DFT results

[HSE06] CaCl5Mn (C2/c) (remark: doubtful): calculated band gap = 1.00 eV
[AM05] CoGaMnTi (F-43m), -0.8% biaxial strain in the (001) plane: magnetic moment = 0.00 μB per atom
[r²SCAN+D3(BJ)] C2N2O3 (Pnma): density = 1.719 g/cm³, mean distance to the nearest neighbour = 1.242 Å, lattice constant a = 7.176 Å, lattice constant b = 12.19 Å, lattice constant c = 4.418 Å, mean distance from the O site to its first shell of neighbours = 1.384 Å
[PBEsol] HgPbSSe (P2/m): electron effective mass = 0.29 electron masses